{"compound": "aqueous Si-Cl hydrolysis on post-halogen-etch Si (Si(SiH3)3-Cl cluster) with H3O⁺ as the acid", "system": "associative pathway, 3 additional explicit waters, etchant concentration 1 mol/L", "method": "ωB97M-V/SMD//B3LYP-D4", "remark": "this method missed its lab check; probably too high, as the hydronium must stay beside the bond", "reactant-complex free energy at 25 °C, referenced to the free reactants [kJ mol⁻¹]": 32.4, "Gibbs free energy change for forming the intermediate adduct from the separated reactants at 25 °C [kJ mol⁻¹]": 59.6, "G(TS2) − G(separated reactants) for Si–Cl bond breaking with H transfer at 25 °C [kJ mol⁻¹]": 78.2, "Gibbs free energy change from the separated reactants to the product complex at 25 °C [kJ mol⁻¹]": 63.9}
{"compound": "acid hydrolysis of the Si–C bond in Si(OH)3-CH2CH2SiH3 (a cluster model of SiC or SiCO) by H3O⁺ in aqueous solution", "system": "reactants plus 3 explicit H2O, etchant conc. 1 M, dissociative mechanism", "method": "r2SCAN-D4/SMD//B3LYP-D4", "remark": "this method missed its lab check; probably too high, as the hydronium must stay beside the bond", "reactant-complex free energy at 25 °C, referenced to the free reactants [kJ mol⁻¹]": 19.8, "Gibbs energy of the first transition state relative to the separated reactants (Si-C breaks and 2 H transfers, 25 °C) [kJ/mol]": 174.5, "Gibbs free energy of the intermediate (bond cleaved, nothing in its place) relative to the separated reactants at 25 °C [kJ mol⁻¹]": 90.0, "Gibbs free energy change from the separated reactants to the product complex at 25 °C [kJ mol⁻¹]": -62.8}
{"compound": "the aqueous cleavage of the Si-O bond of Si(OH)3-OC2H5 (a cluster model of deposited SiO2) by HF2⁻", "system": "3 further explicit waters, etchant at 1 mol/L, associative path", "method": "ωB97M-V/SMD//B3LYP-D4", "remark": "this method missed its lab check", "reactant-complex free energy at 25 °C, referenced to the free reactants [kJ mol⁻¹]": 9.7, "relative Gibbs energy of TS1 (Si-F bond forming and H transfer, 25 °C, separated reactants taken as zero) [kJ mol⁻¹]": 44.5, "G(first intermediate, adduct) − G(separated reactants) at 25 °C [kJ mol⁻¹]": 31.8, "G(TS2, 2 H transfers) − G(separated reactants) at 25 °C [kJ mol⁻¹]": 46.9, "ΔG of the second intermediate vs. separated reactants (adduct, 25 °C) [kJ mol⁻¹]": 26.0, "Gibbs free energy change from the separated reactants to the product complex at 25 °C [kJ mol⁻¹]": -2.8}
{"compound": "Si-Si bond-breaking attack of HF2⁻(aq) on the Si(SiH3)2(OH)-SiH3 cluster model of silicon", "system": "associative pathway, 3 additional explicit waters, etchant concentration 1 mol/L", "method": "PBE0-D3(BJ)/SMD//B3LYP-D4", "remark": "this method missed its lab check", "reactant-complex free energy at 25 °C, referenced to the free reactants [kJ mol⁻¹]": 16.3, "ΔG‡(TS1) vs. separated reactants (Si–F formation, 25 °C) [kJ mol⁻¹]": 59.8, "G(first intermediate, adduct) − G(separated reactants) at 25 °C [kJ mol⁻¹]": 50.1, "G_rel of intermediate 2 after bond scission and attachment of a new group to the center (25 °C, reference: separated reactants) [kJ mol⁻¹]": 68.0, "Gibbs energy ΔG of transition state 3 (involving 2 hydrogen transfers) at 25 °C referenced to the reactants at infinite separation [kJ mol⁻¹]": 73.9, "Gibbs free energy change from the separated reactants to the product complex at 25 °C [kJ mol⁻¹]": -57.3}
{"compound": "Si–O bond cleavage in Si(OH)3-OSiH3 (a cluster model of SiO2) by F⁻ in aqueous solution", "system": "associative pathway, 3 additional explicit waters, etchant concentration 1 mol/L", "method": "ωB97M-V/SMD//B3LYP-D4", "remark": "this method missed its lab check", "reactant-complex free energy at 25 °C, referenced to the free reactants [kJ mol⁻¹]": 10.1, "ΔG‡(TS1) vs. separated reactants (Si–F formation, 25 °C) [kJ mol⁻¹]": 32.6, "Gibbs free energy change for forming the intermediate adduct from the separated reactants at 25 °C [kJ mol⁻¹]": 24.5, "G(TS2) − G(separated reactants) for the Si–O bond-breaking step at 25 °C [kJ mol⁻¹]": 57.1, "Gibbs free energy change from the separated reactants to the product complex at 25 °C [kJ mol⁻¹]": 26.5}
{"compound": "the aqueous cleavage of the Si-O bond of SiF3-OSiH3 (a cluster model of SiO2) by H2PO4⁻", "system": "3 further explicit waters, etchant at 1 mol/L, associative path", "method": "LC-ωPBE-D3(BJ)/SMD//B3LYP-D4", "remark": "this method missed its lab check", "reactant-complex free energy at 25 °C, referenced to the free reactants [kJ mol⁻¹]": 24.4, "G(first intermediate, adduct) − G(separated reactants) at 25 °C [kJ mol⁻¹]": -20.5, "G_rel(TS2) at 25 °C (Si–O bond making, isolated reactants = 0) [kJ mol⁻¹]": -2.5, "ΔG of the second intermediate vs. separated reactants (adduct, 25 °C) [kJ mol⁻¹]": -22.3, "Gibbs energy ΔG of transition state 3 (involving 2 hydrogen transfers) at 25 °C referenced to the reactants at infinite separation [kJ mol⁻¹]": -3.7, "ΔG(INT3, adduct) vs. separated reactants at 25 °C [kJ mol⁻¹]": -2.0}
{"compound": "B–O bond cleavage in B(OH)2-OB(OH)2 (a cluster model of B2O3) by OH⁻ in aqueous solution", "system": "associative pathway, 3 additional explicit waters, etchant concentration 1 mol/L", "method": "r2SCAN-D4/SMD//B3LYP-D4", "remark": "this method missed its lab check", "reactant-complex free energy at 25 °C, referenced to the free reactants [kJ mol⁻¹]": -19.1, "relative Gibbs energy of TS1 (B-O bond forming and H transfer, 25 °C, separated reactants taken as zero) [kJ mol⁻¹]": 20.0, "Gibbs free energy change for forming the intermediate adduct from the separated reactants at 25 °C [kJ mol⁻¹]": -25.0, "G(TS2) − G(separated reactants) for the B–O bond-breaking step at 25 °C [kJ mol⁻¹]": 13.8, "Gibbs free energy change from the separated reactants to the product complex at 25 °C [kJ mol⁻¹]": -27.6}
{"compound": "Si-N cleavage reaction in silicon nitride wet etching by aqueous H2F3⁻ (model cluster Si(NHSiH3)2F-NHSiH3)", "system": "associative pathway, 3 additional explicit waters, etchant concentration 1 mol/L", "method": "ωB97M-V/SMD//B3LYP-D4", "remark": "this method missed its lab check", "reactant-complex free energy at 25 °C, referenced to the free reactants [kJ mol⁻¹]": 25.2, "relative Gibbs energy of TS1 (Si-F bond forming and H transfer, 25 °C, separated reactants taken as zero) [kJ mol⁻¹]": 43.5, "G(first intermediate, adduct) − G(separated reactants) at 25 °C [kJ mol⁻¹]": 10.1, "G(TS2, 4 H transfers) − G(separated reactants) at 25 °C [kJ mol⁻¹]": 23.2, "ΔG of the second intermediate vs. separated reactants (adduct, 25 °C) [kJ mol⁻¹]": -8.9, "ΔG(INT3, adduct) vs. separated reactants at 25 °C [kJ mol⁻¹]": -12.2}
{"compound": "Si-Si bond-breaking attack of NH2O⁻(aq) on the Si(SiH3)2(OH)-SiH3 cluster model of silicon", "system": "associative pathway, 3 additional explicit waters, etchant concentration 1 mol/L", "method": "r2SCAN-D4/SMD//B3LYP-D4", "remark": "this method missed its lab check", "reactant-complex free energy at 25 °C, referenced to the free reactants [kJ mol⁻¹]": -25.0, "relative Gibbs energy of TS1 (Si-O bond forming and H transfer, 25 °C, separated reactants taken as zero) [kJ mol⁻¹]": 11.2, "G(first intermediate, adduct) − G(separated reactants) at 25 °C [kJ mol⁻¹]": -4.0, "G_rel of the second TS (Si–Si bond rupture, 25 °C, zero at the isolated reactants) [kJ mol⁻¹]": 27.0, "G_rel of intermediate 2 after bond scission and attachment of a new group to the center (25 °C, reference: separated reactants) [kJ mol⁻¹]": 9.6, "Gibbs free energy change at 25 °C from the isolated reactants to the third transition state (transfer of hydrogen) [kJ mol⁻¹]": 2.9}
{"compound": "the aqueous cleavage of the W-O bond of WO2(OH)-OWO2OH (a cluster model of WO3) by acetic acid", "system": "3 further explicit waters, etchant at 1 mol/L, a path on which the metal first binds the new group", "method": "r2SCAN-D4/SMD//B3LYP-D4", "remark": "this method missed its lab check; includes the metal's uptake of water; the metal may hold too few waters; forms with a further bridge, which can be much lower, were left out", "reactant-complex free energy at 25 °C, referenced to the free reactants [kJ mol⁻¹]": -37.4, "ΔG‡(TS1) vs. separated reactants (W–O formation, 25 °C) [kJ mol⁻¹]": -1.9, "ΔG for forming the first intermediate, with the bond unbroken and a new non-water ligand on the metal, from the separate reactants at 25 °C [kJ mol⁻¹]": -35.3, "Gibbs free energy of the second transition state (H transfer) relative to the separated reactants at 25 °C [kJ mol⁻¹]": -14.2, "Gibbs free energy change at 25 °C from the separated reactants to the second intermediate, with the bond intact and a new non-water ligand on the metal center [kJ mol⁻¹]": -10.7, "Gibbs free energy change from the separated reactants to the product complex at 25 °C [kJ mol⁻¹]": -3.0}
{"compound": "aqueous cleavage of the Si-O bond of SiH(OH)2-OSiH3 (a cluster model of hydrogen silsesquioxane) by water (helped by H3PO4)", "system": "associative pathway, 3 additional explicit waters, etchant concentration 1 mol/L", "method": "LC-ωPBE-D3(BJ)/SMD//B3LYP-D4", "remark": "this method missed its lab check", "reactant-complex free energy at 25 °C, referenced to the free reactants [kJ mol⁻¹]": 11.2, "G(first intermediate, adduct) − G(separated reactants) at 25 °C [kJ mol⁻¹]": 58.8, "ΔG of the second intermediate vs. separated reactants (adduct, 25 °C) [kJ mol⁻¹]": 78.3, "Gibbs free energy change from the separated reactants to the product complex at 25 °C [kJ mol⁻¹]": 34.3}
{"compound": "silicon–hydrogen bond hydrolysis by liquid water for silicon modeled as a SiH2(SiH3)-H cluster", "system": "direct mechanism in pure water, no adduct, 3 extra explicit H2O", "method": "DLPNO-CCSD(T)/CBS//B3LYP-D4 plus ωB97M-V/SMD solvation", "remark": "this method missed its lab check", "reactant-complex free energy at 25 °C, referenced to the free reactants [kJ mol⁻¹]": 21.6, "free energy change at 25 °C from the separate reactants to the transition state for Si-O bond making, Si-H bond breaking and 4 H transfers [kJ mol⁻¹]": 145.9, "Gibbs free energy change from the separated reactants to the product complex at 25 °C [kJ mol⁻¹]": -30.9}
{"compound": "the aqueous cleavage of the Sn-O bond of Sn(OH)3-OSn(OH)3 (a cluster model of SnO2) by F⁻", "system": "1 further explicit water, etchant at 1 mol/L, a path on which the metal first binds the new group", "method": "PBE0-D3(BJ)/SMD//B3LYP-D4", "remark": "this method missed its lab check; includes the metal's uptake of water; the metal may hold too few waters; with so few waters the separated reactants lie too high, so the etchant seems too reactive; forms with a further bridge, which can be much lower, were left out", "reactant-complex free energy at 25 °C, referenced to the free reactants [kJ mol⁻¹]": -47.8, "ΔG for forming the first intermediate, with the bond unbroken and a new non-water ligand on the metal, from the separate reactants at 25 °C [kJ mol⁻¹]": -84.0, "Gibbs free energy of the second transition state (H transfer) relative to the separated reactants at 25 °C [kJ mol⁻¹]": -39.7, "Gibbs free energy change at 25 °C from the separated reactants to the second intermediate, with the bond intact and a new non-water ligand on the metal center [kJ mol⁻¹]": -100.9, "free energy at 25 °C of the third activated complex (cleavage of the Sn-O bond) with the separated reactants taken as zero [kJ mol⁻¹]": -39.5, "Gibbs free energy change from the separated reactants to the product complex at 25 °C [kJ mol⁻¹]": -44.8}
{"compound": "aqueous acid attack by H3O⁺ on cluster-modeled SiGe (GeH2(SiH3)-OH) with hydrolytic Ge-O bond rupture", "system": "associative pathway, 3 additional explicit waters, etchant concentration 1 mol/L", "method": "DLPNO-CCSD(T)/CBS//B3LYP-D4 plus ωB97M-V/SMD solvation", "remark": "this method missed its lab check", "reactant-complex free energy at 25 °C, referenced to the free reactants [kJ mol⁻¹]": 22.9, "relative Gibbs energy of TS1 (Ge-O bond forming and H transfer, 25 °C, separated reactants taken as zero) [kJ mol⁻¹]": 38.1, "Gibbs free energy change for forming the intermediate adduct from the separated reactants at 25 °C [kJ mol⁻¹]": 23.8, "Gibbs free energy change from the separated reactants to the product complex at 25 °C [kJ mol⁻¹]": 23.0}
{"compound": "NH4⁺-assisted cleavage by F⁻ of the Si–O bond in a Si(OSiH3)3-OH cluster representing SiO2 in water", "system": "associative reaction path, 1 M etchant as a preformed complex, 3 added explicit waters", "method": "PBE0-D3(BJ)/SMD//B3LYP-D4", "remark": "this method missed its lab check", "reactant-complex free energy at 25 °C, referenced to the free reactants [kJ mol⁻¹]": 11.1, "ΔG‡(TS1) vs. separated reactants (Si–F formation, 25 °C) [kJ mol⁻¹]": 48.5, "G(first intermediate, adduct) − G(separated reactants) at 25 °C [kJ mol⁻¹]": 28.7, "ΔG of the second intermediate vs. separated reactants (adduct, 25 °C) [kJ mol⁻¹]": 53.8, "free energy at 25 °C of the third activated complex (cleavage of the Si-O bond) with the separated reactants taken as zero [kJ mol⁻¹]": 72.3, "Gibbs free energy change from the separated reactants to the product complex at 25 °C [kJ mol⁻¹]": 28.8}
{"compound": "aqueous cleavage of the Si-N bond of Si(OPO(OH)2)(OH)2-NHSiH3 (a cluster model of nitride in phosphoric acid) by H3PO4", "system": "associative pathway, 3 additional explicit waters, etchant concentration 1 mol/L", "method": "ωB97M-V/C-PCM//B3LYP-D4", "remark": "this method missed its lab check", "reactant-complex free energy at 25 °C, referenced to the free reactants [kJ mol⁻¹]": -0.7, "free energy of TS1 with respect to the isolated reactants at 25 °C (Si–O formation with 2 H transfers) [kJ mol⁻¹]": 4.8, "Gibbs free energy change for forming the intermediate adduct from the separated reactants at 25 °C [kJ mol⁻¹]": -35.5, "G(TS2) − G(separated reactants) for the Si–N bond-breaking step at 25 °C [kJ mol⁻¹]": 13.7, "Gibbs free energy change from the separated reactants to the product complex at 25 °C [kJ mol⁻¹]": -73.0}
{"compound": "H3PO4-induced splitting of Si(OH)3-NHBH2 (SiBN model cluster) at its Si–N bond under aqueous conditions", "system": "direct reaction in 1 M etchant without forming an adduct, 3 extra explicit solvent waters", "method": "ωB97M-V/C-PCM//B3LYP-D4", "remark": "this method missed its lab check", "reactant-complex free energy at 25 °C, referenced to the free reactants [kJ mol⁻¹]": 9.2, "activation free energy with respect to the isolated reactants at 25 °C (Si–O formation with Si–N scission) [kJ mol⁻¹]": 101.0, "Gibbs free energy change from the separated reactants to the product complex at 25 °C [kJ mol⁻¹]": -28.4}
{"compound": "reaction in which peracetic acid oxidizes the Si–Ge bond of the SiGe model cluster Si(SiH3)2(OH)–GeH3 in water", "system": "3 additional explicit water molecules, 1 M etchant, stepwise oxidation", "method": "ωB97M-V/C-PCM//B3LYP-D4", "remark": "this method missed its lab check", "reactant-complex free energy at 25 °C, referenced to the free reactants [kJ mol⁻¹]": 24.1, "free energy of TS1 with respect to the isolated reactants at 25 °C (Si–O formation with 2 H transfers) [kJ mol⁻¹]": 91.0, "Gibbs free energy change for forming the intermediate adduct from the separated reactants at 25 °C [kJ mol⁻¹]": 84.2, "ΔG(isolated reactants → TS2) at 25 °C (Ge-O forms while Si-Ge and O-O break in TS2) [kJ mol⁻¹]": 95.1, "Gibbs free energy change from the separated reactants to the product complex at 25 °C [kJ mol⁻¹]": -428.5}
{"compound": "aqueous H2O2 oxidation of the Ge–H bond in the SiGe model cluster GeH(SiH3)(OH)–H", "system": "extra explicit H2O: 3, etchant: 1 mol/L, mechanism: one-step oxidation", "method": "LC-ωPBE-D3(BJ)/SMD//B3LYP-D4", "remark": "this method missed its lab check", "reactant-complex free energy at 25 °C, referenced to the free reactants [kJ mol⁻¹]": 24.9, "transition-state free energy at 25 °C referenced to infinitely separated reactants (Ge–O and H–O bonds formed, Ge–H and O–O bonds broken, 4 H transferred) [kJ mol⁻¹]": 186.9, "Gibbs free energy change from the separated reactants to the product complex at 25 °C [kJ mol⁻¹]": -362.2}
{"compound": "the aqueous cleavage of the Si-O bond of Si-OH at a corner of the cage Si4O6, whose other corners bear H (a cluster model of SiO2) by HF", "system": "3 further explicit waters, etchant at 1 mol/L, associative path", "method": "r2SCAN-D4/SMD//B3LYP-D4", "remark": "this method missed its lab check", "reactant-complex free energy at 25 °C, referenced to the free reactants [kJ mol⁻¹]": 18.3, "ΔG‡(TS1) vs. separated reactants (Si–F formation, 25 °C) [kJ mol⁻¹]": 37.8, "G(first intermediate, adduct) − G(separated reactants) at 25 °C [kJ mol⁻¹]": 18.5, "Gibbs free energy of the second transition state (H transfer) relative to the separated reactants at 25 °C [kJ mol⁻¹]": 20.1, "ΔG of the second intermediate vs. separated reactants (adduct, 25 °C) [kJ mol⁻¹]": 15.2, "ΔG(TS3, Si–O formation) vs. separated reactants at 25 °C [kJ mol⁻¹]": 32.7}
{"compound": "GeF3–SnH3 + H2O (aqueous Ge–Sn cleavage, GeSn cluster model)", "system": "pure water, 3 explicit water molecules added, via the associative pathway", "method": "r2SCAN-D4/SMD//B3LYP-D4", "remark": "this method missed its lab check", "reactant-complex free energy at 25 °C, referenced to the free reactants [kJ mol⁻¹]": 22.9, "G(first intermediate, adduct) − G(separated reactants) at 25 °C [kJ mol⁻¹]": 32.3, "free energy of the second transition state (Ge–Sn bond breaking and 2 hydrogen transfers) with respect to the isolated reactants at 25 °C [kJ mol⁻¹]": 139.8, "G_rel of intermediate 2 after bond scission and attachment of a new group to the center (25 °C, reference: separated reactants) [kJ mol⁻¹]": 132.3, "Gibbs free energy change at 25 °C from the isolated reactants to the third transition state (transfer of hydrogen) [kJ mol⁻¹]": 139.5, "Gibbs free energy change from the separated reactants to the product complex at 25 °C [kJ mol⁻¹]": 27.0}
{"compound": "aqueous cleavage of the B-N bond of B(OH)2-NHBH2 (a cluster model of boron nitride) by water", "system": "pure water, 3 explicit water molecules added, via the associative pathway", "method": "DLPNO-CCSD(T)/CBS//B3LYP-D4 plus ωB97M-V/SMD solvation", "remark": "this method missed its lab check", "reactant-complex free energy at 25 °C, referenced to the free reactants [kJ mol⁻¹]": 17.5, "ΔG‡(TS1) vs. separated reactants (B–O formation, 25 °C) [kJ mol⁻¹]": 53.9, "Gibbs free energy change for forming the intermediate adduct from the separated reactants at 25 °C [kJ mol⁻¹]": 45.3, "free energy of the second transition state (B–N bond breaking and 4 hydrogen transfers) with respect to the isolated reactants at 25 °C [kJ mol⁻¹]": 113.5, "Gibbs free energy change from the separated reactants to the product complex at 25 °C [kJ mol⁻¹]": -15.4}
{"compound": "reaction of the F⁻ anion with the silicon nitride model compound Si(OH)3-NHSiH3 to break the Si–N bond under aqueous conditions", "system": "no further explicit waters, etchant at 1 mol/L, associative path", "method": "ωB97M-V/SMD//B3LYP-D4", "remark": "this method missed its lab check; with so few waters the separated reactants lie too high, so the etchant seems too reactive", "reactant-complex free energy at 25 °C, referenced to the free reactants [kJ mol⁻¹]": -35.8, "ΔG‡(TS1) vs. separated reactants (Si–F formation, 25 °C) [kJ mol⁻¹]": -18.0, "Gibbs free energy change for forming the intermediate adduct from the separated reactants at 25 °C [kJ mol⁻¹]": -48.9, "G(TS2) − G(separated reactants) for Si–N bond breaking with H transfer at 25 °C [kJ mol⁻¹]": 30.9, "Gibbs free energy change from the separated reactants to the product complex at 25 °C [kJ mol⁻¹]": -52.3}
{"compound": "rupture of the silicon–carbon bond of the low-k organosilicate model compound Si(OH)F2-CH3 by the OH⁻ anion in an aqueous medium", "system": "associative pathway, 3 additional explicit waters, etchant concentration 1 mol/L", "method": "r2SCAN-D4/SMD//B3LYP-D4", "remark": "this method missed its lab check", "reactant-complex free energy at 25 °C, referenced to the free reactants [kJ mol⁻¹]": -24.7, "free energy of TS1 with respect to the isolated reactants at 25 °C (Si–O formation with 2 H transfers) [kJ mol⁻¹]": 31.9, "Gibbs free energy change for forming the intermediate adduct from the separated reactants at 25 °C [kJ mol⁻¹]": -24.9, "Gibbs free energy change from the separate reactants to transition state 2 (Si–C bond rupture with 2 H transfers) at 25 °C [kJ mol⁻¹]": 107.5, "Gibbs free energy change from the separated reactants to the product complex at 25 °C [kJ mol⁻¹]": -132.4}